Computed values

According to r²SCAN, a (110) slab of RhPb₂ (#140) has an Ead (intact H₂O, r2SCAN) of -0.26 eV.
At the r2SCAN+rVV10 level, Dy5Ni2Sb (I4/mcm) shows an atomic volume of 24 Å^3/atom.
At the r2SCAN+rVV10 level, Zr₆C₂N (#136) shows an incompressibility of 170 GPa.
At the r2SCAN+rVV10 level, CuPt(CN)4 (Cmcm) shows a magnetic moment of 0.0 Bohr magnetons per atom.
According to r2SCAN+U, LiLa₃MnO₇ (#11) has a magnetic moment of 0.0 Bohr magnetons per atom.
According to r²SCAN, a (210) slab of Al₂CTe (#33) (remark: may be polar) has a surface energy σ of 1.0 J m-2.
According to HSE06, ordered In₀.₂₅Ga₁.₇₅O₃ (#2) has a crystallographic density Dx of 6.02 g/cc and an energy relative to the most stable decomposition products of 7 meV atom⁻¹.
According to r2SCAN+rVV10, Lu₂WO₆ (#13) has a modulus of elasticity in shear of 88 GPa and a Young's modulus E of 227 GPa.
At the the study of adsorption in HSE06+D4 (starting from r2SCAN+rVV10's structures) level, the (10-10) surface of Rb2PtC2 (P-3m1) shows an adsorption energy E_ads of CO calculated using HSE06 with the D4 dispersion correction of -0.71 eV.
According to the study of a defect (r2SCAN, against HSE06's band edges), Ca on Bi's site in Bi2SiO5 (Cmc21) has an energy of formation of the defect with the Fermi energy at the gap centre, in the growth limit that favours it of 0.37 eV.
At the r²SCAN level, a (100) slab of La₃Au₇Ge₄ (#12) shows an Ead (intact NH₃, r2SCAN) of -0.94 eV.
According to r2SCAN+rVV10, AlSiP3 (Pnma) has a calculated band-gap energy of 0.5 eV.